Simulation summary

A Si atom (bonded to 3 C and Cl) of intact adsorbed SiMe3Cl on fluorinated m-HfO2(001) with 7.6 bridging F/nm² (surface coverage 0.95 nm⁻²) was studied in r2SCAN+rVV10 (remark: one of several forms of this termination; the surface is metastable, as it has a lower form; at best metastable, as a reacted form is lower), where its smallest bonded Si–C distance equals 1.85 Å, its Si-C bond length (max) equals 1.86 Å, its d(Si–Cl) equals 2.14 Å and its vertical distance above the highest heavy atom of the adsorbate-free surface equals 2.9 Å.